formula	symmetry	case	functional	remark	result
SbAlB2P4	P3m1	-	PET-MAD-S 1.6 (machine-learned potential)	without LO-TO splitting	highest optical phonon frequency at Γ 706 cm^-1
Sc2V3Cu	R-3m	-	PET-OMat-S (machine-learned potential)	-	bulk modulus B_0 91 GPa
Hf4AlC2Se	P-6m2	+1.5% equibiaxial strain in (0001)	r2SCAN meta-GGA	-	atomic volume 16.5 A^3/atom
K2InH5	P4/mmm	-	r2SCAN meta-GGA	-	theoretical E_g (direct) 1.911 eV